Calculated properties

crystal & space group & system & theory & remark & result \\
\hline
tetragonal GeO & P4/nmm & - & rev-vdW-DF2 & - & orientationally averaged effective hole mass (harmonic average) 1.349 m_e \\
tetragonal ordered ZnS0.8Te0.2 & I-4m2 & - & DFT (PBEsol) & - & orientationally averaged effective hole mass (harmonic average) 0.463 m_e \\
monoclinic Mg2Na2SbP & Cm & - & DFT (PBEsol) & - & orientationally averaged effective hole mass (harmonic average) 0.372 m_e; modulus of rigidity (Hill average) 13.84 GPa; E_VRH 34.45 GPa; maximum phonon frequency at Γ (simulation cell) 346.9 cm^-1; NaMgP–NaMgSb mixing energy (P63mc endmembers as reference) 15.03 meV atom⁻¹; VRH Poisson's ratio 0.245 \\
ZnAl2Se4 & I-4 & - & DFT (PBEsol) & doubtful & orientationally averaged effective hole mass (harmonic average) 0.395 m_e \\
BaSrF2Cl2 & Imma & - & PBE+D3(BJ) & - & orientationally averaged effective hole mass (harmonic average) 1.526 m_e \\
PbSc2SnO6 & R3 & - & mBJ & - & orientationally averaged effective hole mass (harmonic average) 3.275 m_e \\
monoclinic AlGa5Sb6 & Pm & - & DFT-LDA & doubtful: the gap is so narrow that the bands may be inverted & orientationally averaged effective hole mass (harmonic average) 0.043 m_e \\
Ag2Nb2N3F3 & C2 & - & r2SCAN meta-GGA & doubtful & orientationally averaged effective hole mass (harmonic average) 0.833 m_e \\
HfZrVTiO8 & Pm & - & DFT (PBE) & doubtful: the gap is so narrow that the bands may be inverted & orientationally averaged effective hole mass (harmonic average) 4.745 m_e \\
Na3Li5O4 & P-43m & - & PBEsol+D3(BJ) & - & orientationally averaged effective hole mass (harmonic average) 1.580 m_e \\
Al2Ga6Te3Se3S2 & Pm & - & PBE+D4 & - & orientationally averaged effective hole mass (harmonic average) 0.331 m_e \\
rhombohedral NbK3Se4 & R3c & - & DFT (PBEsol) & - & orientationally averaged effective hole mass (harmonic average) 1.081 m_e \\
rhombohedral GdKOSe & R3m & - & DFT (PBE) & - & orientationally averaged effective hole mass (harmonic average) 0.466 m_e; largest single-site spin moment (m_max) 6.764 μB \\
monoclinic CdZnMg4O6 & Pm & - & DFT (PBEsol) & doubtful & orientationally averaged effective hole mass (harmonic average) 1.607 m_e \\
3R-WS2 & - & nanosheet, 1 layer & optB88-vdW & doubtful & orientationally averaged effective hole mass (harmonic average) 0.443 m_e \\
monoclinic Be6Te5Se & Cm & - & DFT (PBE) & - & orientationally averaged effective hole mass (harmonic average) 0.299 m_e; BeSe–BeTe mixing energy (F-43m endmembers as reference) 15.29 meV atom⁻¹ \\
trigonal Pt2HfS6 & P-31m & nanosheet, 1 layer & SCAN & - & orientationally averaged effective hole mass (harmonic average) 2.256 m_e \\
2H-WSSe & P63mc & sheet, 3 layers & rev-vdW-DF2 & - & orientationally averaged effective hole mass (harmonic average) 1.024 m_e \\
monoclinic HgZn3Cd2Mg2Te8 & Cm & - & DFT (PBE) & - & orientationally averaged effective hole mass (harmonic average) 0.196 m_e; MgCdHg2Te4–MgCdZn2Te4 mixing energy (Pmm2 endmembers as reference) 1.539 meV atom⁻¹ \\
rhombohedral BiSbSe2Te & R3m & - & PBEsol+D3 & - & orientationally averaged effective hole mass (harmonic average) 0.112 m_e \\
trigonal Mg3Si2GeN3P3 & P31m & - & optB88-vdW & - & orientationally averaged effective hole mass (harmonic average) 0.404 m_e \\
Zr2TiSnO8 & I-4m2 & - & r2SCAN meta-GGA & doubtful & orientationally averaged effective hole mass (harmonic average) 2.946 m_e \\
rhombohedral GaInC3N6 & R3c & - & PBE+D4 & - & orientationally averaged effective hole mass (harmonic average) 1.922 m_e \\
rhombohedral Al2In3P3As2 & R3m & - & DFT (PBEsol) & - & orientationally averaged effective hole mass (harmonic average) 0.146 m_e \\